Computed values

Crystal	Space group	Case	Method	Computed band gap [eV]
Al₃B₈Mg	#47	ε_biax = +3.6% in the (001) plane	DFT (PBE)	0.00